Crystal & System & Method & Mean length of the bonds involved in the stretch [Å] \\
\hline
(101)-oriented alpha-cristobalite SiO$_{2}$ with 4.9 Q3 Si-OH surface sites per nm² & band of the symmetric C-H stretch of CH3 bonded to Si (3 modes per cell) at the reacting site before the step O-SiMe3* + Al2Me6 → O-Al2Me5* + SiMe4 (earlier: SiMe3(NMe2) binds at O-H and loses NMe2 as HNMe2), in-plane cell area of 1.6 nm² & DFT (PBEsol) & 1.104 \\